Formula  Case  Theory  Remark  Jump length across the barrier [angstrom]  Largest net atomic displacement in the glass network on barrier crossing [angstrom]  Migration energy E_m for that individual jump from its shallower side, computed with coarser settings [eV]  Activation energy for that single hop out of the deeper well (coarser computational settings) [eV]
amorphous-phase Al₂SiO₅  one Kr atom, at one cell's bottleneck, in a ring of 4 Al, 2 Si and 6 O atoms, centred 1.37 Å from the nearest atom of the undisturbed glass, closest contact Kr to Al 2.60 Å  r²SCAN+rVV10  a learned potential made the glass; bonds of the glass change  4.7  0.6  1.76  3.61
amorphous-phase As₂Se₃  one H2 molecule, at the bottleneck of one simulation cell, centered 2.39 Å from the nearest atom of the unperturbed glass, shortest guest–host contact H···Se 2.46 Å  r²SCAN+rVV10  a learned potential made the glass; a lower path may be missing; the top is approximate, as no saddle converged  4.1  0.3  0.10  0.54
amorphous-phase ZrSiO₄  one H2O molecule, at one cell's bottleneck, in a ring of 2 Zr, 4 Si and 6 O atoms, centred 2.05 Å from the nearest atom of the undisturbed glass, closest contact H to O 1.90 Å  r²SCAN+rVV10  a learned potential made the glass; bonds of the glass change; for the intact gas, which may also react with the glass; one of the path's saddles is unconfirmed, so the barrier may be too low; a lower path may be missing  3.3  0.7  0.93  0.95
amorphous-phase Ga₂O₃  one Ar atom, at one cell's bottleneck, in a ring of 5 Ga and 5 O atoms, centred 1.69 Å from the nearest atom of the undisturbed glass, closest contact Ar to O 2.38 Å  r²SCAN+rVV10  a learned potential made the glass; bonds of the glass change  3.5  0.9  0.52  2.54
amorphous-phase Sc₂O₃  one N2 molecule, at one cell's bottleneck, in a ring of 5 Sc and 5 O atoms, centred 1.63 Å from the nearest atom of the undisturbed glass, closest contact N to O 2.22 Å  r²SCAN+rVV10  a learned potential made the glass; bonds of the glass change; for the intact gas, which may also react with the glass; a lower path may be missing  3.8  2.1  1.32  2.82
a-SiOₓ (x = 1.5, Si₄₄O₆₆ model)  one N2 molecule, at one cell's bottleneck, in a ring of 8 Si and 6 O atoms, centred 2.07 Å from the nearest atom of the undisturbed glass, closest contact N to O 2.44 Å  r²SCAN+rVV10  the glass is a bond-switching model; the top is approximate, as no saddle converged  6.1  0.1  1.52  1.59
non-crystalline SiO₂ of normal mass density from a bond-switching simulation  one Xe atom, at one cell's bottleneck, in a ring of 7 Si and 7 O atoms, centred 2.19 Å from the nearest atom of the undisturbed glass, closest contact Xe to O 2.77 Å  r²SCAN+rVV10  the glass is a bond-switching model  5.6  0.3  2.91  3.59